Computed values

1. Sr₂TiFeO₆ (space group Fm3̄m): DFT-r2SCAN (remark: doubtful: the run may have ended in a false, metastable or unconverged electronic or spin state) magnetization M 0.25 Bohr magnetons per atom
2. Li₂AgBi (space group Pm3̄m): RPBE (remark: doubtful: it includes the strain energy of another functional's geometry) total-energy difference E − E(ordered Fm3̄m) 53.34 meV atom⁻¹
3. In₂GaAlO₆ (space group R3): DFT-PBE m_e* 0.23 m₀
4. CdPbSe₂ (space group P4mm): r2SCAN+rVV10 formation energy per atom -0.42 eV atom⁻¹
5. ZrNb₂Mo₃N₆ (space group P3m1): PET-OMAD-S (machine-learned potential) compression modulus 304 GPa
6. Pb2F3Cl (space group R3m): DFT-PBE volume 21.8 Å³ per atom
7. CrO₃ (space group Ama2): PBE+D3(BJ) formation energy per atom -1.61 eV atom⁻¹; vs experiment: formation enthalpy -137 kcal/mol (298 K)
8. ZrTe₂, nanosheet: MS2 density of electronic states g(E) within roughly 0.2 eV on either side of the Fermi level 0.279 states/eV per atom